Simulation summary

Within r²SCAN+rVV10, trigonal Cs3Sb2Cl9 (space group P-3m1, trigonal) is found to have a n(Cs 5p) per atom summed over filled states of 6.0, a band center ε_5p − E_VBM of occupied Cs states of -7.76 eV, a n(Sb 5s) per atom summed over filled states of 1.9, a band center ε_5s − E_VBM of occupied Sb states of -7.76 eV, a n(Sb 5p) per atom summed over filled states of 2.0 and a n(Cl 3p) per atom summed over filled states of 5.5.

Within DFT-r2SCAN, W2V3Ti2 (space group R-3m, rhombohedral) is found to have a n(Ti 3d) per atom summed over filled states of 2.9, a normalized first moment of the occupied Ti 3d projected density of states about EF of -1.59 eV, a n(V 3d) per atom summed over filled states of 3.9, a normalized first moment of the occupied V 3d projected density of states about EF of -1.56 eV, a n(W 5d) per atom summed over filled states of 5.1 and a normalized first moment of the occupied W 5d projected density of states about EF of -2.18 eV.